Relaxed structures from a DFT study of B on Se's site in MgZn7Se8 (F-43m)

They can include metastable forms and reference structures, such as a clean host or a free molecule. Learned potentials proposed many of the starting structures, and made any amorphous part.

A periodic cell (BMg4Se31Zn28, charge -3), relaxed in HSE06:
64
Lattice="0 11.4043 0 -11.4043 0 0 0 0 11.4043" pbc="T T T"
Mg -11.402 0.001 0.003
Se -4.273 1.421 1.428
Se -7.138 4.265 1.436
Se -1.425 4.269 1.416
Se -9.982 7.13 1.429
Se -4.25 7.153 1.441
Se -7.135 9.978 1.417
Se -9.944 1.459 1.457
Se -1.445 9.957 1.461
Zn -5.681 2.865 2.858
Zn -0.012 2.854 2.863
Zn -8.538 5.721 2.858
Zn -2.852 5.694 2.884
Zn -0.031 8.514 2.873
Zn -5.708 8.55 2.883
Zn -8.55 11.391 2.863
Zn -2.888 11.373 2.871
Se -7.153 1.456 4.25
Se -9.948 4.251 4.249
Se -1.423 1.411 4.27
Se -4.293 4.273 4.274
Se -7.131 7.111 4.274
Se -1.484 7.176 4.259
Se -4.228 9.921 4.258
Se -9.992 9.98 4.27
Zn -8.541 2.863 5.734
Zn -2.852 2.879 5.699
Mg -0.043 5.71 5.698
Zn -8.524 8.553 5.7
Mg -5.696 11.36 5.699
Zn -0.029 11.374 5.742
Zn -5.436 5.971 5.966
Zn -3.158 8.252 5.983
Se -9.981 1.422 7.121
Se -7.118 4.286 7.095
Se -1.444 9.959 7.113
Se -4.248 1.446 7.157
Se -1.453 4.24 7.17
B -4.3 7.103 7.162
Se -9.956 7.156 7.158
Se -7.162 9.948 7.172
Zn -3.108 5.944 8.268
Zn -5.454 8.291 8.278
Zn -5.699 2.895 8.548
Zn -0.012 2.858 8.533
Zn -8.509 5.703 8.548
Zn -8.544 11.39 8.533
Zn -0.045 8.557 8.564
Zn -2.846 11.359 8.563
Se -4.205 4.251 9.925
Se -7.153 7.197 9.927
Se -7.124 1.429 9.973
Se -1.448 1.454 9.955
Se -9.975 4.279 9.974
Se -1.429 7.107 9.979
Se -9.949 9.955 9.954
Se -4.294 9.975 9.98
Mg -5.685 5.717 11.326
Zn -8.541 2.862 11.396
Zn -2.883 2.857 11.387
Zn -0.014 5.723 11.39
Zn -8.548 8.521 11.388
Zn -2.844 8.557 11.37
Zn -5.681 11.389 11.391

A periodic cell (BMg4Se31Zn28, charge -2, net moment 1 μB), relaxed in HSE06 with forces of up to 0.11 eV/Å left:
64
Lattice="0 11.4043 0 -11.4043 0 0 0 0 11.4043" pbc="T T T"
Zn -8.539 2.864 0.011
Mg -0.001 11.401 0.01
Se -4.281 1.43 1.426
Se -7.126 4.277 1.436
Se -1.44 4.289 1.436
Se -9.972 7.122 1.427
Se -4.249 7.155 1.45
Se -1.47 9.933 1.428
Se -7.113 9.962 1.435
Se -9.943 1.46 1.46
Zn -5.669 2.899 2.879
Zn -0.01 2.862 2.856
Zn -8.504 5.733 2.88
Zn -2.864 5.715 2.911
Zn -5.687 8.54 2.911
Zn -0.043 8.52 2.854
Zn -8.541 11.392 2.855
Zn -2.882 11.361 2.854
Se -7.146 1.467 4.238
Se -9.936 4.257 4.239
Se -9.996 9.977 4.249
Se -1.425 1.408 4.25
Se -7.073 7.093 4.349
Se -1.497 7.204 4.287
Se -4.199 9.908 4.287
Se -4.312 4.332 4.351
Zn -8.547 2.855 5.711
Zn -2.858 2.854 5.672
Mg -0.022 5.721 5.679
Zn -8.55 8.546 5.672
Mg -5.682 11.382 5.679
Zn -0.005 11.397 5.711
Zn -3.018 8.387 6.056
Zn -5.544 5.867 6.17
Se -9.974 1.427 7.127
Se -1.414 4.196 7.12
B -4.232 7.163 7.14
Se -7.205 9.986 7.119
Se -1.394 10.008 7.149
Se -4.244 1.448 7.157
Se -7.159 4.244 7.173
Se -9.956 7.159 7.157
Zn -3.059 5.796 8.112
Zn -5.608 8.336 8.106
Zn -5.69 2.848 8.588
Zn -0.008 2.838 8.561
Zn -8.556 5.711 8.588
Zn -0.036 8.537 8.58
Zn -8.56 11.393 8.562
Zn -2.866 11.365 8.581
Se -4.193 4.276 9.884
Se -1.485 7.074 9.91
Se -7.126 7.209 9.882
Se -4.328 9.914 9.909
Se -7.128 1.41 9.999
Se -1.461 1.452 9.965
Se -9.994 4.274 9.999
Se -9.948 9.941 9.964
Mg -5.679 5.724 11.319
Zn -2.867 8.535 11.333
Zn -2.88 2.878 11.391
Zn -0.048 5.736 11.382
Zn -8.524 8.521 11.39
Zn -5.666 11.353 11.38

A periodic cell (BMg4Se31Zn28, charge -1), relaxed in HSE06 with forces of up to 0.11 eV/Å left:
64
Lattice="0 11.4043 0 -11.4043 0 0 0 0 11.4043" pbc="T T T"
Zn -8.534 2.867 0.026
Mg -0.006 11.395 0.014
Se -4.287 1.43 1.425
Se -7.11 4.294 1.428
Se -9.973 7.117 1.424
Se -1.492 9.911 1.41
Se -9.942 1.461 1.458
Se -1.462 4.309 1.456
Se -4.25 7.153 1.457
Se -7.094 9.941 1.453
Zn -0.013 2.865 2.841
Zn -0.058 8.521 2.85
Zn -2.882 11.349 2.849
Zn -8.537 11.391 2.839
Zn -5.668 2.924 2.885
Zn -8.482 5.734 2.883
Zn -2.881 5.731 2.941
Zn -5.672 8.523 2.938
Se -1.432 1.408 4.236
Se -7.147 1.482 4.216
Se -9.923 4.257 4.218
Se -9.999 9.974 4.233
Se -1.515 7.22 4.328
Se -4.184 9.891 4.324
Se -4.331 4.373 4.418
Se -7.036 7.075 4.414
Zn -11.391 0.015 5.681
Mg -5.68 0.007 5.658
Zn -8.559 2.845 5.691
Zn -2.865 2.832 5.661
Mg -11.4 5.722 5.66
Zn -8.578 8.54 5.656
Zn -2.922 8.489 6.128
Zn -5.623 5.798 6.287
Se -9.971 1.43 7.133
Se -1.381 4.166 7.079
B -4.197 7.191 7.128
Se -7.236 10.02 7.073
Se -4.244 1.447 7.161
Se -7.198 4.206 7.226
Se -9.956 7.159 7.161
Se -1.349 10.054 7.183
Zn -3 5.715 8.018
Zn -5.69 8.392 7.996
Zn -11.403 2.832 8.584
Zn -5.684 2.824 8.611
Zn -8.582 5.716 8.613
Zn -0.019 8.532 8.593
Zn -8.567 11.403 8.583
Zn -2.871 11.383 8.594
Se -4.181 4.299 9.844
Se -7.1 7.221 9.838
Se -4.344 9.871 9.849
Se -1.525 7.059 9.856
Se -7.123 1.399 10.017
Se -1.469 1.461 9.978
Se -10.003 4.277 10.02
Se -9.939 9.933 9.976
Mg -5.666 5.737 11.304
Zn -2.886 8.517 11.314
Zn -2.883 2.896 11.395
Zn -0.077 5.732 11.381
Zn -8.505 8.518 11.391
Zn -5.668 11.323 11.376

A periodic cell (BMg4Se31Zn28, charge +1, net moment 2 μB), relaxed in HSE06:
64
Lattice="0 11.4043 0 -11.4043 0 0 0 0 11.4043" pbc="T T T"
Mg -0.039 0.014 0.007
Zn -8.599 8.543 0.015
Zn -11.342 5.632 0.051
Zn -5.989 0.275 0.285
Se -9.95 1.444 1.446
Se -4.231 1.438 1.433
Se -7.161 4.244 1.44
Se -1.446 4.268 1.446
Se -4.249 7.143 1.418
Se -1.508 9.951 1.438
Se -10.006 7.142 1.472
Se -7.11 9.921 1.454
Zn -5.718 2.839 2.836
Zn -0.007 2.841 2.847
Zn -8.58 5.69 2.83
Zn -8.569 11.388 2.847
Zn -2.843 5.745 2.853
Zn -0.119 8.533 2.887
Zn -5.596 8.552 2.882
Zn -2.87 11.339 2.93
Se -7.167 1.447 4.238
Se -9.955 4.245 4.246
Se -4.255 4.254 4.25
Se -7.141 7.159 4.245
Se -10.005 9.963 4.211
Se -1.447 1.446 4.272
Se -1.569 7.184 4.354
Se -4.207 9.871 4.369
Zn -6.032 5.382 5.392
Zn -11.347 0.044 5.637
Zn -8.587 2.825 5.696
Zn -2.845 2.854 5.749
Mg -0.044 5.684 5.676
Zn -8.644 8.543 5.669
Mg -5.708 11.389 5.678
Zn -2.917 8.466 6.05
Se -4.251 1.421 7.145
Se -10.014 1.471 7.143
Se -9.967 7.12 7.127
Se -7.252 9.971 7.084
Se -1.25 10.003 7.086
Se -7.144 4.235 7.163
Se -1.567 4.362 7.179
B -3.857 7.985 7.977
Zn -5.998 8.352 8.337
Zn -2.734 11.39 8.415
Zn -8.601 0.014 8.549
Zn -0.119 2.891 8.532
Zn -8.636 5.663 8.55
Zn -2.914 6.059 8.462
Zn -5.592 2.881 8.566
Zn -11.327 8.568 8.572
Se -3.957 9.431 9.43
Se -7.105 1.449 9.927
Se -1.51 1.441 9.944
Se -4.193 4.375 9.868
Se -10.003 4.211 9.967
Se -7.247 7.094 9.96
Se -1.249 7.084 10.006
Se -9.936 9.987 9.989
Zn -2.87 2.927 11.342
Zn -8.565 2.84 11.396
Mg -5.706 5.684 11.376
Zn -2.733 8.416 11.395

A periodic cell (BMg4Se31Zn28, charge +3), relaxed in DD-RSH-CAM:
64
Lattice="0 11.4043 0 -11.4043 0 0 0 0 11.4043" pbc="T T T"
Mg -0.003 0.016 0.005
Mg -5.736 5.668 0.011
Zn -5.839 0.105 0.077
Zn -2.916 2.812 0.051
Zn -8.485 8.503 0.08
Zn -11.128 5.376 0.287
Se -7.198 4.245 1.444
Se -1.488 4.255 1.436
Se -10.003 7.138 1.435
Se -4.262 7.141 1.375
Se -1.482 9.916 1.357
Se -4.317 1.408 1.468
Se -9.982 1.462 1.459
Se -7.142 9.98 1.476
Zn -5.761 2.828 2.842
Zn -2.88 5.734 2.805
Zn -5.687 8.538 2.801
Zn -0.091 8.546 2.817
Zn -2.879 11.319 2.807
Zn -8.601 0.004 2.863
Zn -0.031 2.819 2.872
Zn -8.59 5.682 2.853
Se -1.5 1.385 4.221
Se -4.276 4.276 4.234
Se -1.499 7.133 4.214
Se -7.152 7.154 4.24
Se -10.039 9.935 4.232
Se -7.19 1.442 4.258
Se -9.982 4.235 4.25
Se -4.261 9.878 4.251
Zn -6.074 5.352 5.372
Zn -0.021 0.013 5.559
Mg -0.031 5.709 5.644
Zn -3.053 8.338 5.646
Mg -5.705 11.382 5.637
Zn -8.628 2.794 5.697
Zn -2.909 2.788 5.653
Zn -8.622 8.53 5.662
Se -1.445 4.181 7.047
Se -10.056 1.368 7.098
Se -4.295 1.433 7.11
Se -7.192 4.23 7.147
Se -9.981 7.131 7.121
Se -7.224 9.976 7.059
Se -1.259 10.164 7.462
B -2.373 8.521 7.579
Zn -8.584 0.032 8.52
Zn -5.741 2.789 8.516
Zn -0.033 2.799 8.515
Zn -8.587 5.715 8.516
Zn -11.077 8.619 8.641
Zn -2.958 0.193 8.683
Zn -2.684 5.304 8.705
Zn -6.09 8.899 8.829
Se -1.942 7.55 9.265
Se -10.006 4.265 9.905
Se -7.167 7.102 9.942
Se -7.191 1.454 9.954
Se -1.455 1.513 10.013
Se -4.329 4.184 9.965
Se -4.409 10.132 9.997
Se -9.813 9.991 10.087
Zn -8.595 2.843 11.401
Zn -3.042 8.687 11.392

A periodic cell (BMg4Se31Zn28, charge +2, net moment 1 μB), relaxed in DD-RSH-CAM:
64
Lattice="0 11.4043 0 -11.4043 0 0 0 0 11.4043" pbc="T T T"
Mg -0.035 0.015 0.007
Zn -11.341 5.611 0.038
Zn -2.731 8.368 0.032
Zn -8.648 8.533 0.08
Zn -6.008 0.306 0.316
Se -9.955 1.438 1.439
Se -4.231 1.435 1.434
Se -7.159 4.238 1.44
Se -1.443 4.262 1.427
Se -4.267 7.138 1.431
Se -7.105 9.916 1.446
Se -1.525 9.957 1.413
Se -10.043 7.118 1.485
Zn -5.706 2.842 2.842
Zn -0.004 2.839 2.842
Zn -8.578 5.691 2.83
Zn -2.846 5.717 2.836
Zn -8.569 11.39 2.839
Zn -5.615 8.555 2.888
Zn -0.117 8.552 2.866
Zn -2.874 11.343 2.919
Se -7.163 1.441 4.232
Se -9.95 4.239 4.24
Se -10 9.957 4.204
Se -1.442 1.427 4.261
Se -4.254 4.26 4.256
Se -7.137 7.159 4.251
Se -1.533 7.154 4.307
Se -4.215 9.877 4.368
Zn -6.025 5.383 5.395
Zn -11.336 0.041 5.61
Mg -5.699 0.006 5.668
Zn -8.581 2.823 5.694
Zn -2.842 2.839 5.716
Mg -0.025 5.674 5.663
Zn -8.651 8.52 5.656
Zn -2.842 8.485 5.905
Se -4.265 1.438 7.134
Se -10.046 1.486 7.123
Se -1.532 4.319 7.147
Se -9.976 7.123 7.124
Se -7.296 10.034 7.061
Se -1.244 9.991 7.09
Se -7.143 4.24 7.165
B -3.463 7.97 7.973
Zn -2.729 0.033 8.36
Zn -8.651 0.079 8.54
Zn -0.121 2.872 8.547
Zn -8.656 5.646 8.52
Zn -2.856 5.902 8.481
Zn -5.616 2.88 8.564
Zn -11.287 8.583 8.582
Zn -6.303 8.755 8.758
Se -3.975 9.33 9.313
Se -7.102 1.441 9.924
Se -1.528 1.417 9.949
Se -4.211 4.363 9.879
Se -10.002 4.201 9.961
Se -7.301 7.054 10.026
Se -1.254 7.094 9.985
Se -9.915 9.999 10.003
Zn -2.871 2.913 11.348
Zn -8.565 2.837 11.396
Mg -5.699 5.67 11.402

A periodic cell (BMg4Se31Zn28, charge +1), relaxed in DD-RSH-CAM:
64
Lattice="0 11.4043 0 -11.4043 0 0 0 0 11.4043" pbc="T T T"
Zn -11.324 5.636 0.037
Mg -5.703 5.662 0.016
Zn -8.652 8.527 0.06
Zn -5.975 0.283 0.29
Se -9.951 1.439 1.44
Se -4.226 1.431 1.435
Se -1.415 4.267 1.435
Se -4.246 7.137 1.416
Se -7.11 9.917 1.426
Se -1.512 9.94 1.39
Se -7.17 4.237 1.464
Se -10.019 7.122 1.505
Zn -5.692 2.845 2.848
Zn -2.808 5.747 2.844
Zn -8.557 11.391 2.837
Zn -11.387 2.857 2.856
Zn -8.569 5.699 2.867
Zn -0.127 8.541 2.881
Zn -5.602 8.56 2.857
Zn -2.83 11.361 2.887
Se -7.168 1.46 4.237
Se -4.224 4.258 4.249
Se -9.984 9.961 4.202
Se -1.417 1.439 4.262
Se -9.972 4.278 4.282
Se -7.1 7.166 4.264
Se -1.571 7.215 4.332
Se -4.231 9.949 4.286
Zn -5.948 5.418 5.426
Zn -11.308 0.059 5.628
Mg -5.7 0.011 5.664
Zn -8.565 2.863 5.702
Zn -2.805 2.851 5.742
Mg -0.108 5.7 5.701
Zn -8.644 8.517 5.662
Zn -3.016 8.558 5.948
Se -1.219 10.01 7.038
Se -4.245 1.424 7.127
Se -10.013 1.514 7.13
Se -9.976 7.118 7.122
Se -7.276 10.018 7.069
Se -7.102 4.258 7.17
Se -1.589 4.349 7.217
B -3.612 7.84 7.832
Zn -2.733 11.369 8.362
Zn -8.655 0.053 8.533
Zn -0.133 2.892 8.534
Zn -8.645 5.653 8.519
Zn -5.607 2.844 8.564
Zn -3.098 5.935 8.556
Zn -11.356 8.564 8.562
Zn -6.229 8.747 8.763
Se -3.922 9.292 9.263
Se -7.111 1.42 9.924
Se -1.509 1.397 9.932
Se -9.986 4.202 9.962
Se -4.24 4.263 9.967
Se -1.257 7.038 9.979
Se -7.283 7.057 10.023
Se -9.931 9.972 9.979
Mg -0.021 0.004 11.401
Zn -8.558 2.836 11.394
Zn -2.822 2.873 11.373
Zn -2.742 8.376 11.358

A periodic cell (BMg4Se31Zn28, net moment 1 μB), relaxed in DD-RSH-CAM:
64
Lattice="0 11.4043 0 -11.4043 0 0 0 0 11.4043" pbc="T T T"
Zn -8.55 2.854 0.002
Zn -2.833 2.86 0.001
Mg -5.721 5.683 0.032
Zn -8.544 8.571 0.001
Zn -2.808 8.596 0.019
Se -4.259 1.419 1.409
Se -1.411 4.287 1.427
Se -9.984 7.145 1.409
Se -4.239 7.165 1.429
Se -7.117 9.993 1.426
Se -9.939 1.465 1.469
Se -7.162 4.242 1.492
Se -1.409 9.995 1.463
Zn -5.683 2.811 2.842
Zn -8.593 5.72 2.843
Zn -2.81 5.76 2.831
Zn -5.644 8.593 2.83
Zn -8.533 0.014 2.867
Zn -2.827 0.021 2.865
Zn -11.39 2.872 2.867
Zn -11.384 8.576 2.865
Se -1.44 7.193 4.239
Se -4.211 9.965 4.239
Se -7.129 1.451 4.291
Se -1.411 1.46 4.297
Se -9.954 4.275 4.291
Se -4.222 4.274 4.255
Se -7.13 7.182 4.255
Se -9.944 9.992 4.296
Zn -5.99 5.414 5.399
Zn -11.391 0.013 5.711
Zn -8.573 2.832 5.724
Mg -0.057 5.715 5.719
Mg -5.689 11.348 5.719
Zn -2.822 2.859 5.767
Zn -2.947 8.459 5.763
Zn -8.545 8.582 5.767
Se -1.413 9.991 7.1
Se -9.973 1.431 7.161
Se -4.247 1.435 7.153
Se -7.128 4.276 7.173
Se -1.549 4.351 7.219
Se -9.969 7.157 7.153
Se -7.053 9.855 7.218
B -3.921 7.482 7.329
Zn -0.042 2.903 8.536
Zn -0.014 8.585 8.547
Zn -8.501 11.361 8.536
Zn -2.818 11.39 8.547
Zn -5.664 2.823 8.575
Zn -8.581 5.74 8.575
Zn -3.102 5.883 8.569
Zn -5.521 8.305 8.569
Se -1.442 1.466 9.948
Se -9.938 9.962 9.948
Se -7.123 1.424 9.978
Se -9.979 4.281 9.978
Se -4.267 4.25 9.982
Se -7.153 7.138 9.981
Se -1.444 7.154 9.965
Se -4.25 9.96 9.965
Mg -11.375 0.029 11.392
Zn -0.014 5.715 11.384
Zn -5.689 11.39 11.384

A periodic cell (BMg4Se31Zn28, charge -1, net moment 2 μB), relaxed in DD-RSH-CAM:
64
Lattice="0 11.4043 0 -11.4043 0 0 0 0 11.4043" pbc="T T T"
Zn -8.551 2.849 -0.001
Se -4.284 1.432 1.414
Se -1.457 4.29 1.434
Se -9.972 7.119 1.413
Se -7.107 9.954 1.437
Se -1.45 9.961 1.42
Se -9.955 1.448 1.45
Se -7.147 4.25 1.455
Se -4.254 7.15 1.455
Zn -0.011 2.864 2.842
Zn -0.005 8.552 2.835
Zn -8.535 11.398 2.843
Zn -2.863 11.39 2.849
Zn -5.68 2.88 2.889
Zn -8.526 5.717 2.879
Zn -2.865 5.719 2.91
Zn -5.677 8.546 2.911
Se -1.441 7.194 4.246
Se -7.138 1.441 4.259
Se -1.429 1.436 4.264
Se -9.954 4.252 4.252
Se -7.085 7.099 4.336
Se -4.187 9.927 4.277
Se -9.973 9.984 4.261
Se -4.321 4.342 4.354
Zn -11.4 0.009 5.695
Zn -8.547 2.85 5.699
Zn -2.868 2.869 5.689
Mg -0.021 5.721 5.683
Zn -8.544 8.548 5.689
Mg -5.674 11.363 5.689
Zn -2.925 8.401 5.903
Zn -5.602 5.859 6.039
B -4.211 7.204 7.023
Se -9.972 1.433 7.131
Se -1.497 4.298 7.146
Se -1.398 10 7.107
Se -4.255 1.446 7.15
Se -7.148 4.262 7.152
Se -9.957 7.15 7.15
Se -7.11 9.899 7.155
Zn -3.051 5.86 8.365
Zn -5.599 8.274 8.365
Zn -0.045 2.867 8.535
Zn -0.022 8.559 8.543
Zn -8.529 11.367 8.534
Zn -2.859 11.364 8.541
Zn -5.711 2.842 8.565
Zn -8.577 5.683 8.569
Se -1.476 1.452 9.947
Se -4.25 4.285 9.909
Se -7.154 7.134 9.939
Se -1.478 7.119 9.923
Se -4.309 9.9 9.904
Se -7.128 1.4 9.987
Se -10.014 4.264 9.991
Se -9.945 9.942 9.954
Mg -11.402 0.009 11.382
Zn -2.873 2.875 11.385
Mg -5.699 5.699 11.396
Zn -0.049 5.717 11.388
Zn -8.535 8.542 11.399
Zn -2.865 8.55 11.38
Zn -5.68 11.351 11.379

A periodic cell (BMg4Se31Zn28, charge -3), relaxed in DD-RSH-CAM:
64
Lattice="0 11.4043 0 -11.4043 0 0 0 0 11.4043" pbc="T T T"
Mg -11.401 0.002 0.002
Se -4.273 1.421 1.428
Se -7.129 4.273 1.426
Se -1.427 4.27 1.421
Se -9.982 7.129 1.43
Se -4.257 7.146 1.435
Se -7.134 9.976 1.422
Se -9.95 1.453 1.452
Se -1.44 9.963 1.451
Zn -5.686 2.864 2.856
Zn -0.011 2.854 2.863
Zn -8.539 5.717 2.856
Zn -2.855 5.698 2.888
Zn -5.705 8.548 2.888
Zn -0.031 8.517 2.872
Zn -8.55 11.392 2.863
Zn -2.885 11.373 2.871
Se -7.147 1.446 4.257
Se -1.425 1.414 4.272
Se -9.957 4.257 4.257
Se -4.302 4.274 4.275
Se -7.13 7.102 4.274
Se -1.478 7.175 4.267
Se -4.229 9.928 4.266
Se -9.989 9.978 4.272
Zn -8.542 2.862 5.729
Zn -2.854 2.884 5.702
Mg -0.044 5.713 5.698
Zn -8.519 8.55 5.703
Mg -5.693 11.358 5.7
Zn -0.029 11.375 5.739
Zn -5.439 5.968 5.962
Zn -3.155 8.255 5.982
Se -9.981 1.421 7.121
Se -7.118 4.286 7.087
Se -1.447 9.956 7.104
Se -4.255 1.439 7.151
Se -1.444 4.248 7.168
Se -9.963 7.149 7.152
B -4.301 7.103 7.162
Se -7.154 9.957 7.171
Zn -3.102 5.943 8.272
Zn -5.455 8.297 8.281
Zn -5.696 2.9 8.544
Zn -0.011 2.857 8.536
Zn -8.504 5.707 8.544
Zn -8.545 11.391 8.536
Zn -0.049 8.554 8.56
Zn -2.849 11.355 8.56
Se -4.206 4.257 9.933
Se -7.147 7.196 9.935
Se -7.123 1.432 9.972
Se -1.444 1.445 9.96
Se -9.972 4.28 9.972
Se -1.43 7.098 9.977
Se -9.959 9.959 9.959
Se -4.303 9.974 9.979
Mg -5.682 5.72 11.323
Zn -8.54 2.863 11.397
Zn -2.88 2.856 11.388
Zn -0.013 5.719 11.392
Zn -8.548 8.524 11.389
Zn -2.847 8.555 11.366
Zn -5.685 11.39 11.392

A periodic cell (BMg4Se31Zn28, charge -2, net moment 1 μB), relaxed in DD-RSH-CAM:
64
Lattice="0 11.4043 0 -11.4043 0 0 0 0 11.4043" pbc="T T T"
Zn -8.535 2.867 0.014
Mg -0.005 11.397 0.008
Se -4.279 1.427 1.425
Se -7.112 4.29 1.424
Se -1.453 4.298 1.45
Se -9.975 7.123 1.425
Se -4.255 7.147 1.449
Se -7.104 9.95 1.449
Se -1.475 9.927 1.409
Se -9.948 1.455 1.452
Zn -0.011 2.864 2.848
Zn -0.047 8.522 2.849
Zn -8.538 11.392 2.847
Zn -2.879 11.357 2.849
Zn -5.667 2.903 2.872
Zn -8.5 5.735 2.871
Zn -2.875 5.721 2.93
Zn -5.682 8.528 2.929
Se -1.428 1.407 4.245
Se -7.143 1.465 4.231
Se -9.938 4.259 4.232
Se -9.996 9.976 4.244
Se -1.488 7.206 4.302
Se -4.197 9.915 4.301
Se -4.326 4.326 4.359
Se -7.078 7.078 4.357
Zn -8.551 2.852 5.701
Zn -2.86 2.85 5.671
Mg -0.016 5.72 5.674
Zn -8.554 8.543 5.67
Mg -5.683 11.388 5.673
Zn 0 11.403 5.701
Zn -2.998 8.408 6.067
Zn -5.555 5.853 6.172
Se -9.974 1.427 7.128
Se -1.4 4.197 7.109
B -4.237 7.16 7.14
Se -7.205 10.001 7.107
Se -1.387 10.015 7.148
Se -4.251 1.442 7.154
Se -7.168 4.235 7.174
Se -9.961 7.151 7.154
Zn -3.033 5.79 8.114
Zn -5.613 8.366 8.108
Zn -5.693 2.848 8.588
Zn -0.004 2.84 8.567
Zn -8.556 5.708 8.589
Zn -0.035 8.535 8.58
Zn -8.561 11.397 8.567
Zn -2.868 11.367 8.58
Se -4.194 4.281 9.884
Se -1.481 7.064 9.906
Se -7.12 7.208 9.882
Se -4.339 9.92 9.904
Se -7.127 1.406 10.007
Se -1.461 1.451 9.977
Se -9.997 4.274 10.008
Se -9.951 9.941 9.977
Mg -5.67 5.732 11.311
Zn -2.878 8.525 11.317
Zn -2.881 2.885 11.396
Zn -0.053 5.733 11.391
Zn -8.517 8.521 11.395
Zn -5.668 11.349 11.389

A periodic cell (BMg4Se31Zn28, charge -1), relaxed in DD-RSH-CAM:
64
Lattice="0 11.4043 0 -11.4043 0 0 0 0 11.4043" pbc="T T T"
Zn -8.53 2.871 0.033
Mg -0.009 11.392 0.017
Se -4.283 1.427 1.424
Se -7.09 4.313 1.412
Se -9.975 7.121 1.424
Se -1.499 9.906 1.386
Se -9.951 1.452 1.45
Se -1.48 4.319 1.471
Se -4.26 7.143 1.453
Se -7.084 9.923 1.468
Zn -0.014 2.87 2.832
Zn -0.065 8.523 2.842
Zn -2.88 11.341 2.842
Zn -8.532 11.39 2.831
Zn -5.665 2.929 2.877
Zn -8.477 5.737 2.875
Zn -2.89 5.742 2.958
Zn -5.662 8.514 2.956
Se -1.431 1.403 4.223
Se -7.142 1.479 4.213
Se -9.926 4.262 4.214
Se -10.003 9.975 4.221
Se -1.505 7.226 4.344
Se -4.179 9.902 4.341
Se -4.342 4.367 4.423
Se -7.042 7.065 4.419
Mg -5.679 0.017 5.648
Zn -8.584 8.542 5.65
Zn -11.388 0.017 5.673
Zn -8.56 2.845 5.681
Zn -2.863 2.826 5.653
Mg -11.39 5.725 5.651
Zn -2.898 8.513 6.131
Zn -5.642 5.777 6.287
Se -9.97 1.431 7.13
Se -1.358 4.16 7.059
B -4.2 7.189 7.131
Se -7.242 10.044 7.053
Se -4.252 1.443 7.155
Se -7.21 4.194 7.24
Se -9.96 7.151 7.154
Se -1.34 10.063 7.19
Zn -2.963 5.702 8.024
Zn -5.701 8.432 8.006
Zn -8.573 -0.001 8.587
Zn -11.402 2.827 8.588
Zn -5.687 2.814 8.621
Zn -8.591 5.714 8.621
Zn -0.012 8.531 8.596
Zn -2.871 11.391 8.597
Se -4.182 4.304 9.841
Se -1.52 7.048 9.848
Se -7.095 7.22 9.835
Se -4.354 9.877 9.842
Se -7.128 1.39 10.03
Se -1.47 1.458 9.998
Se -10.013 4.273 10.032
Se -9.943 9.932 9.996
Mg -5.659 5.744 11.29
Zn -2.898 8.505 11.299
Zn -2.887 2.905 11.399
Zn -0.084 5.735 11.392
Zn -8.496 8.515 11.396
Zn -5.666 11.316 11.387

A periodic cell (BMg4Se31Zn28, charge +1, net moment 2 μB), relaxed in DD-RSH-CAM:
64
Lattice="0 11.4043 0 -11.4043 0 0 0 0 11.4043" pbc="T T T"
Mg -0.036 0.015 0.008
Zn -8.609 8.544 0.026
Zn -11.336 5.628 0.055
Zn -5.944 0.225 0.234
Se -9.95 1.44 1.442
Se -4.228 1.422 1.418
Se -7.152 4.245 1.438
Se -1.44 4.272 1.448
Se -4.25 7.141 1.413
Se -7.1 9.918 1.444
Se -1.509 9.955 1.431
Se -10.015 7.139 1.483
Zn -5.703 2.833 2.83
Zn -0.001 2.841 2.848
Zn -8.572 5.696 2.833
Zn -8.558 11.387 2.838
Zn -2.844 5.742 2.851
Zn -0.123 8.536 2.888
Zn -5.597 8.552 2.878
Zn -2.866 11.345 2.927
Se -7.158 1.445 4.238
Se -9.954 4.25 4.25
Se -10.005 9.969 4.205
Se -1.441 1.445 4.276
Se -4.258 4.259 4.257
Se -7.131 7.165 4.253
Se -1.571 7.182 4.358
Se -4.209 9.877 4.367
Zn -6.003 5.411 5.423
Zn -11.339 0.049 5.633
Zn -8.578 2.828 5.7
Zn -2.845 2.851 5.745
Mg -0.044 5.684 5.675
Zn -8.648 8.545 5.662
Mg -5.709 11.388 5.677
Zn -2.918 8.477 6.038
Se -4.252 1.415 7.142
Se -10.021 1.481 7.142
Se -9.97 7.119 7.122
Se -7.266 9.987 7.077
Se -1.249 10.003 7.077
Se -7.137 4.243 7.171
Se -1.568 4.365 7.176
B -3.873 7.998 7.993
Zn -6.043 8.361 8.35
Zn -2.738 11.382 8.419
Zn -8.61 0.025 8.549
Zn -0.124 2.892 8.535
Zn -2.915 6.045 8.472
Zn -5.593 2.876 8.564
Zn -8.644 5.658 8.55
Zn -11.333 8.568 8.57
Se -4 9.442 9.439
Se -7.096 1.44 9.923
Se -1.512 1.435 9.949
Se -4.197 4.372 9.873
Se -10.001 4.202 9.972
Se -7.264 7.086 9.978
Se -1.249 7.076 10.008
Se -9.939 9.99 9.992
Zn -2.865 2.926 11.347
Zn -8.553 2.834 11.393
Mg -5.706 5.685 11.376
Zn -2.74 8.421 11.384
